First-principles data

ordered Cs0.5Na0.5Cl [R-3m, #166] ((0001)-plane biaxial strain: +3%, cell clamped out of plane) was studied in GGA-PBE, where its energy difference ΔE with respect to the unstrained lattice equals 4.759 meV atom⁻¹ and its mean in-plane stress (negative in compression) equals 0.893 GPa.